First-principles data

[LDA] cotunnite-type calcium dihydride(010) surface, 5.3 Å film: ionization potential (IP) = 4.71 eV
[PBE0@PBE] ordered Sn0.5Ge0.25Si0.25O2 (space group Cmm2, No. 35): calculated maximum gap around the Fermi energy = 4.058 eV, calculated HOMO-LUMO gap = 4.058 eV
[PBEsol] ordered Zn0.75Cd0.25Te (space group P-43m, No. 215): volume = 29.4 Å³/atom
[r²SCAN] AgSn2(111) surface (space group Fm-3m, No. 225), 15.7 Å film (remark: doubtful): average DOS within approximately ±0.2 eV of the Fermi level = 0.541 states/eV per atom
[PBE+rVV10L] InGaAlAs3 (space group Imm2), (100) surface, 8.2 Å film: CBM depth below vacuum = 4.07 eV
[PET-OMat-S (machine-learned potential)] Pt4Ni2Si3 (space group Amm2, No. 38): volume = 13.6 Å³/atom
[r2SCAN+rVV10] Mg5In2 (space group C2/m, No. 12): average DOS within approximately ±0.4 eV of the Fermi level = 0.332 states/eV per atom
[r2SCAN+D3(BJ)] orthorhombic diantimony triselenide (space group Pnma, No. 62), two-dimensional crystal, 2 layers: cleavage energy = 0.45 J m⁻²
[r2SCAN+rVV10] SnSi5 (space group P3m1, No. 156), In_{Sn} defect, 1 in 4 (remark: doubtful: it includes the strain energy of another functional's geometry): ΔE_sub = 0.27 eV
[HSE06] CaBr2, neutral Br vacancy in a sheet, 36-atom cell: calculated maximum gap around the Fermi energy = 3.979 eV, calculated HOMO-LUMO gap = 1.700 eV, total magnetic moment per cell = 1 Bohr magnetons, maximum local spin moment = 0.090 Bohr magnetons
[PBEsol] MnVP2 (space group Pmn21), (010) surface, 15.8 Å film (remark: doubtful): average DOS within approximately ±0.2 eV of the Fermi level = 0.827 states/eV per atom
[PBE] ordered W0.5Mo0.5InAs(100) surface (space group C2/m, No. 12), 14.0 Å film: electron work function = 4.06 eV